Calculated properties

| Formula | Case | Method | Remark | Δ_subE_ZPE [kJ/mol] |
|---|---|---|---|---|
| the sublimation 1/2 Al2(C2H6NO)2(Et)4(s) → AlC6H16NO(g) (C2H6NO has SMILES NCC[O-]) | molecular crystal, space group P21/c, 2 formula units per primitive cell | rev-vdW-DF2 | this method missed its lab check on differences between like compounds | -6.0 |
| solid Ga(C3H9As)I3 (C3H9As has SMILES C[As](C)C) | molecular crystal, space group P-1 | rev-vdW-DF2 | this method missed its lab check on differences between like compounds | -1.9 |
| solid CH3NOSi (SMILES O=C=N[SiH3]) | molecular crystal, space group Pnma, 4 formula units per primitive cell | rev-vdW-DF2 | this method missed its lab check on differences between like compounds | -4.7 |
| sublimation Cu2(C10H17N2)2(s) → Cu2(C10H17N2)2(g) (C10H17N2 has SMILES CC1(C)CC2CC(C)(C)[N-]C2=N1) | molecular crystal, space group Pbca, Z = 4 | rev-vdW-DF2 | this method missed its lab check on differences between like compounds | -1.0 |
| sublimation Ga2(NMe2)4(Me)2(s) → Ga2(NMe2)4(Me)2(g) | ordered representation of a disordered molecular crystal, in space group P21/c, primitive cell containing 4 formula units | rev-vdW-DF2 | this method missed its lab check on differences between like compounds | -2.8 |
| solid Ru(C5Me5)(C5H7N2) (C5H7N2 has SMILES Cc1cc(C)[n-]n1) | molecular solid, space group P212121, 4 formula units in the primitive cell | rev-vdW-DF2 | this method missed its lab check on differences between like compounds | -5.6 |
| sublimation of crystalline Mo$_{2}$Cl$_{10}$ as intact molecules | crystal of discrete molecules packed in C2/m, 3 f.u. in the primitive cell | rev-vdW-DF2 | this method missed its lab check on differences between like compounds; the crystal's electronic state is unsure | -2.1 |
| solid Ga(C3H9As)Br3 (C3H9As has SMILES C[As](C)C) | crystal of discrete molecules packed in P21/m, 2 f.u. in the primitive cell | rev-vdW-DF2 | this method missed its lab check on differences between like compounds | -2.2 |
| solid Sn(PMe3)2Cl4 | crystal of discrete molecules packed in P21/c, 2 f.u. in the primitive cell | rev-vdW-DF2 | this method missed its lab check on differences between like compounds | -3.3 |
| solid Cu(C7H10F6NO)2 (C7H10F6NO has SMILES CNC(C)CC([O-])(C(F)(F)F)C(F)(F)F) | molecular crystal, space group P2/c, 2 formula units per primitive cell | rev-vdW-DF2 | this method missed its lab check on differences between like compounds | -3.6 |
| sublimation of crystalline Ta$_{4}$Cl$_{16}$F$_{4}$ as intact molecules | crystalline molecular solid, I$\bar{4}$ symmetry, primitive-cell Z = 1 | rev-vdW-DF2 | this method missed its lab check on differences between like compounds | -2.6 |
| the sublimation 1/2 Al2Br6(s) → AlBr3(g) | molecular crystal, space group P21/c, 2 formula units per primitive cell | rev-vdW-DF2 | this method missed its lab check on differences between like compounds | -1.7 |
| solid Ni(C12H28NP2STe)2 (C12H28NP2STe has SMILES CC(C)P(=S)(N=P([Te-])(C(C)C)C(C)C)C(C)C) | crystalline molecular solid, P$\bar{1}$ symmetry, primitive-cell Z = 1 | rev-vdW-DF2 | this method missed its lab check on differences between like compounds | -4.2 |
| the sublimation Zn2(C5Me5)2(s) → Zn2(C5Me5)2(g) | molecular crystal, space group P-1, 2 formula units per primitive cell | rev-vdW-DF2 | this method missed its lab check on differences between like compounds | -3.6 |
| the sublimation 1/4 Ir4F20(s) → IrF5(g) | molecular crystal, space group P21/c, 2 formula units per primitive cell, hypothetical packing copied from the Rh analogue | rev-vdW-DF2 | this method missed its lab check on differences between like compounds | -5.0 |
| solid Zn(C11H25NPSe)2 (C11H25NPSe has SMILES CC(C)N=P([Se-])(C(C)(C)C)C(C)(C)C) | molecular crystal, space group P21 | rev-vdW-DF2 | this method missed its lab check on differences between like compounds | 0.0 |
| solid Zr(C5H5)2Cl2 | molecular crystal, space group P-1, 4 formula units per primitive cell | rev-vdW-DF2 | this method missed its lab check on differences between like compounds | -2.7 |
| solid Si5H8Cl4 (SMILES Cl[SiH2][Si]([SiH2]Cl)([SiH2]Cl)[SiH2]Cl) | crystalline molecular solid, I$\bar{4}$ symmetry, primitive-cell Z = 1 | rev-vdW-DF2 | this method missed its lab check on differences between like compounds | -6.7 |
| solid Cu(C7H10)(tfac) (C7H10 has SMILES C=C(C)C#CCC) | crystal of discrete molecules packed in P$\bar{1}$, 2 f.u. in the primitive cell | rev-vdW-DF2 | this method missed its lab check on differences between like compounds | -3.6 |
| solid Ga(NH3)Cl3 | molecular crystal, space group Pbca, 8 formula units per primitive cell, hypothetical packing copied from the Al analogue | rev-vdW-DF2 | this method missed its lab check on differences between like compounds; a free molecule has an imaginary mode | -3.2 |
| solid Ga(Me)3 | crystal of discrete molecules packed in C2/c, 8 f.u. in the primitive cell | rev-vdW-DF2 | this method missed its lab check on differences between like compounds | -5.2 |
| sublimation Al2(NEt2)2(tBu)2Cl2(s) → Al2(NEt2)2(tBu)2Cl2(g) | hypothetical molecular crystal isostructural with the Ga analogue, space group P$\bar{1}$, 1 f.u. per primitive cell | rev-vdW-DF2 | this method missed its lab check on differences between like compounds | -1.8 |
| the sublimation Ti2(OiPr)6Cl2(s) → Ti2(OiPr)6Cl2(g) | molecular crystal, space group P43212, 4 formula units per primitive cell | rev-vdW-DF2 | this method missed its lab check on differences between like compounds | -1.8 |
| sublimation Cu2(iPr-guan)2(s) → Cu2(iPr-guan)2(g) | molecular solid, space group C2221, 2 formula units in the primitive cell | rev-vdW-DF2 | this method missed its lab check on differences between like compounds | -2.6 |